rMS-RPBEl gives a (100)-oriented Mo2RuNi surface (I4/mmm, no. 139) (3.8 Å thick layer) (remark: doubtful: it includes the strain energy of another functional's geometry) a specific surface energy of 2.83 J/m². BLYP gives a (110)-oriented Hf4Pd surface (I4/mmm, no. 139) (4.5 Å thick layer) (remark: doubtful: it includes the strain energy of another functional's geometry) a specific surface energy of 1.31 J/m². HSE06 gives a (10-11)-oriented Y4Ir2Pd surface (R-3m, no. 166) (4.1 Å thick layer) (remark: doubtful: it includes the strain energy of another functional's geometry) a specific surface energy of 1.20 J/m². PET-OMat-S (machine-learned potential) predicts that a (110)-oriented Heusler TiCo2Si surface (6.0 Å thick layer) has a specific surface energy of 1.81 J/m². PBEsol gives a (100)-oriented TaVO5 surface (P4/n, no. 85) (6.8 Å thick layer) a specific surface energy of 0.62 J/m². PBEsol predicts that the (10-10) surface of Zr6VGa2 (P-62m) (19.6 Å film) has a specific surface energy of 1.81 J/m². r2SCAN predicts that a (001)-oriented NaSO2 surface (P2/c, no. 13) (5.8 Å thick layer) (remark: doubtful: it includes the strain energy of another functional's geometry) has a specific surface energy of 0.21 J/m². r2SCAN+rVV10 predicts that a (11-20)-oriented Zr2Ni3Sn2 surface (R3m, no. 160) (10.9 Å thick layer) (remark: doubtful: it includes the strain energy of another functional's geometry) has a specific surface energy of 1.95 J/m².